PBEsol predicts that the band of the rock of CH3 bonded to Ga (the lower in wavenumber of 2 such; 2 modes per cell) at the reacting site after the step Hf-O-H* + GaMe3 → Hf-O-GaMe2* + CH4 (earlier: HfCl4 binds at O-H and loses Cl as HCl, then H2O replaces the grafted group's Cl with OH, releasing HCl (three times)) on hydroxylated α-cristobalite SiO2(101) (single silanols, 4.9 OH/nm²) (cell area 1.6 nm²) (remark: not checked against measurements; the product may have lower forms; rough, from few k-points) has an IR band intensity per simulation cell (sum over both field directions parallel to the surface) of 200 km/mol.